Task: estimate the r²SCAN+rVV10 result for a film of tetragonal MgF2(100) on cubic ZnSe(100).
Answer: work per unit area to separate the interface into two free surfaces 0.207 J/m^2, shortest interatomic distance across the interface 2.35 angstrom and interfacial dipole shift -0.0666 eV

Q: What does r²SCAN+rVV10 give for a film of monoclinic Sr2Ru3O10(110) on tetragonal InGaSb2(100) [zincblende (110)] (remark: this method failed a lab check: work of separation)?
A: The work per unit area to separate the interface into two free surfaces is 1.37 J/m^2.

Q: What does r²SCAN+rVV10 give for a film of orthorhombic TiSi(210) on tetragonal WSi2(001)?
A: The work per unit area to separate the interface into two free surfaces is 2.65 J/m^2, the shortest interatomic distance across the interface is 2.26 angstrom and the V_CPD is -0.138 eV.

Task: estimate the r²SCAN result for the Ga impurity in Pt at T = 600 K.
Answer: segregation free energy at grain boundaries (ΔF_seg) -0.120 eV, minimum segregation energy -0.536 eV and change in crystal volume due to one solute atom -1.34 Å3

Q: What does r²SCAN+rVV10 with HSE06 band edges give for rhombohedral InSe(0001) deposited on rhombohedral NaHoS2(0001) (remark: 4f levels left out)?
A: The valence-band offset (film minus the substrate) is -1.18 eV and the conduction-band offset (film minus the substrate) is -3.16 eV.

Task: estimate the r²SCAN+rVV10 result for a film of orthorhombic ZrSi(010) on rhombohedral CuRhO2(01-12) (remark: this method failed a lab check: work of separation).
Answer: work per unit area to separate the interface into two free surfaces 2.64 J/m^2

Task: estimate the r²SCAN result for As3 Ni4 Sn1 (Imm2).
Answer: formation energy -0.3 eV atom⁻¹

Task: estimate the r²SCAN+rVV10 result for P-6m2 MoP(10-10) on Pnma CaSc2O4(001).
Answer: shortest interatomic distance across the interface 1.67 angstrom and interfacial dipole shift 2.08 eV

Task: estimate the r²SCAN+rVV10 with HSE06 band edges result for F-43m BP(100) on P4/nmm Bi2OS2(001).
Answer: valence-band offset (film minus the substrate) 0.736 eV and conduction-band offset (film minus the substrate) 1.75 eV

Task: estimate the r²SCAN+rVV10 result for P-3m1 CaZn2P2(0001) on F-43m BAs(111)B.
Answer: work per unit area to separate the interface into two free surfaces 1.37 J/m^2, shortest interatomic distance across the interface 1.70 angstrom and interfacial dipole shift -1.06 eV

Q: What does r²SCAN+rVV10 give for P63/mmc Zr(10-10) on Cmcm CaSO4(001) (remark: this method failed a lab check: work of separation)?
A: The work per unit area to separate the interface into two free surfaces is 0.755 J/m^2.

Q: What does r²SCAN+rVV10 with HSE06 band edges give for Rh(111) in contact with Sr2TiO4(001)?
A: The φBn is 1.10 eV.